formula  system  method  remark  result
reaction Ru(CH3CH)Cp(CO)2* → RuCp(CO)2* + CH3CH* on Ru(10-11)  -  harmonic transition-state theory on r²SCAN+rVV10//rev-vdW-DF2  the same calculation in rev-vdW-DF2 missed its lab check on barriers; an adsorbate's ring lies on the surface, and has nearly left its metal; a lower path, on which other bonds change too, may exist  log10 of the forward rate constant in s⁻¹ (200 °C) 11.2; log10 of the forward rate constant in s⁻¹ (300 °C) 11.6; log10 of the forward rate constant in s⁻¹ (400 °C) 11.9
dissociation of adsorbed HCOOH to adsorbed HCO and OH on the Mo(321) surface with (CH₃)₃CN preadsorbed at a coverage of 3.0 nm⁻²  cell cross-section 1.67 nm^2  harmonic transition-state theory on optB88-vdW//rev-vdW-DF2  the same calculation in rev-vdW-DF2 missed its lab check on clean surfaces' barriers; the layer rearranges into a lower form than its reference; the layer has a lower arrangement that the search missed; counts from the reactant's rearranged layer; the top may be too high, as its layer is in a higher form than the reactant's; the search may have missed a lower arrangement of the layer  log10 of the forward rate constant in s⁻¹ (200 °C) 9.7; log10 of the forward rate constant in s⁻¹ (300 °C) 10.4; log10 of the forward rate constant in s⁻¹ (400 °C) 10.8
reaction Cu(P(CH3)3)(Cp)* → Cu(Cp)* + P(CH3)3* on Al-terminated θ-CuAl2(001) precovered with 21.9 Cu per nm²  cell cross-section 1.83 nm^2  harmonic transition-state theory on RPBE//rev-vdW-DF2  an adsorbate's ring lies on the surface, and has nearly left its metal; it may split as it lands; the layer has a lower arrangement that the search missed; the layer is metastable; may be too fast, as any rise to the separated fragments isn't counted  log10 of the forward rate constant in s⁻¹ (200 °C) 9.8; log10 of the forward rate constant in s⁻¹ (300 °C) 10.2; log10 of the forward rate constant in s⁻¹ (400 °C) 10.5
reaction NH* + O* → OH* + N* on Si-terminated HfSi(210) (axes b < c < a)  -  harmonic transition-state theory on r²SCAN+rVV10//rev-vdW-DF2  the same calculation in rev-vdW-DF2 missed its lab check on barriers  log10 of the forward rate constant in s⁻¹ (200 °C, per site at unit coverages) -6.4; log10 of the forward rate constant in s⁻¹ (300 °C, per site at unit coverages) -3.0; log10 of the forward rate constant in s⁻¹ (400 °C, per site at unit coverages) -0.6; log10 of the backward rate constant in s⁻¹ (300 °C, per site at unit coverages) 6.1